First-principles data

Crystal  Space group  Case  Theory  Result
GdLi3As2  P-3m1  155Gd Mössbauer spectrum  DFT-r2SCAN  gadolinium isomer shift δ_IS (rel. to source in SmPd3 matrix) 0.54 mm/s; Gd quadrupole interaction eQV_zz -0.89 mm/s; principal component of the electric field gradient at the gadolinium site -2.01 ×10²¹ V/m²; Gd quadrupolar asymmetry parameter η_Q 0.00
Lu7GdO12  I2_12_12_1  155Gd Mössbauer spectrum  DFT-r2SCAN  gadolinium isomer shift δ_IS (rel. to source in SmPd3 matrix) 0.46 mm/s; Gd quadrupole interaction eQV_zz -7.25 mm/s; principal component of the electric field gradient at the gadolinium site -16.5 ×10²¹ V/m²; Gd quadrupolar asymmetry parameter η_Q 0.65
YbGdSe3  Cmcm  155Gd Mössbauer spectrum  r2SCAN+rVV10  gadolinium isomer shift δ_IS (rel. to source in SmPd3 matrix) 0.60 mm/s; Gd quadrupole interaction eQV_zz -4.63 mm/s; principal component of the electric field gradient at the gadolinium site -10.5 ×10²¹ V/m²; Gd quadrupolar asymmetry parameter η_Q 0.86
AgGdBaSeS2  Cmcm  155Gd Mössbauer spectrum  r2SCAN+rVV10  gadolinium isomer shift δ_IS (rel. to source in SmPd3 matrix) 0.56 mm/s; Gd quadrupole interaction eQV_zz 2.78 mm/s; principal component of the electric field gradient at the gadolinium site 6.33 ×10²¹ V/m²; Gd quadrupolar asymmetry parameter η_Q 0.47
MgGd2Ge2  P4/mbm  155Gd Mössbauer spectrum  DFT-r2SCAN  gadolinium isomer shift δ_IS (rel. to source in SmPd3 matrix) 0.48 mm/s; Gd quadrupolar asymmetry parameter η_Q 0.95
GdKTe4  P4/nbm  155Gd Mössbauer spectrum  r2SCAN+rVV10  gadolinium isomer shift δ_IS (rel. to source in SmPd3 matrix) 0.61 mm/s; Gd quadrupole interaction eQV_zz 1.45 mm/s; principal component of the electric field gradient at the gadolinium site 3.29 ×10²¹ V/m²; Gd quadrupolar asymmetry parameter η_Q 0.00
Gd(C2O4)Cl·3H2O  P2_1/c  155Gd Mössbauer spectrum  r2SCAN+rVV10  gadolinium isomer shift δ_IS (rel. to source in SmPd3 matrix) 0.60 mm/s; Gd quadrupole interaction eQV_zz 4.85 mm/s; principal component of the electric field gradient at the gadolinium site 11.0 ×10²¹ V/m²; Gd quadrupolar asymmetry parameter η_Q 0.90
Y15GdO24  C2  155Gd Mössbauer spectrum  DFT-r2SCAN  gadolinium isomer shift δ_IS (rel. to source in SmPd3 matrix) 0.48 mm/s; Gd quadrupole interaction eQV_zz -6.25 mm/s; principal component of the electric field gradient at the gadolinium site -14.2 ×10²¹ V/m²; Gd quadrupolar asymmetry parameter η_Q 0.48
Cr2YGdO8  I-4m2  155Gd Mössbauer spectrum  DFT-r2SCAN  gadolinium isomer shift δ_IS (rel. to source in SmPd3 matrix) 0.57 mm/s; Gd quadrupole interaction eQV_zz 1.44 mm/s; principal component of the electric field gradient at the gadolinium site 3.27 ×10²¹ V/m²; Gd quadrupolar asymmetry parameter η_Q 0.00
CsGdN4H8  Cc  155Gd Mössbauer spectrum  DFT-r2SCAN  gadolinium isomer shift δ_IS (rel. to source in SmPd3 matrix) 0.41 mm/s; Gd quadrupole interaction eQV_zz -1.95 mm/s; principal component of the electric field gradient at the gadolinium site -4.42 ×10²¹ V/m²; Gd quadrupolar asymmetry parameter η_Q 0.92
GdSbBr6  C2  155Gd Mössbauer spectrum  r2SCAN+rVV10  gadolinium isomer shift δ_IS (rel. to source in SmPd3 matrix) 0.52 mm/s; Gd quadrupole interaction eQV_zz 1.04 mm/s; principal component of the electric field gradient at the gadolinium site 2.37 ×10²¹ V/m²; Gd quadrupolar asymmetry parameter η_Q 0.20
IrCrGdO6  P-31c  155Gd Mössbauer spectrum  DFT-r2SCAN  gadolinium isomer shift δ_IS (rel. to source in SmPd3 matrix) 0.53 mm/s; Gd quadrupole interaction eQV_zz -2.30 mm/s; principal component of the electric field gradient at the gadolinium site -5.24 ×10²¹ V/m²; Gd quadrupolar asymmetry parameter η_Q 0.00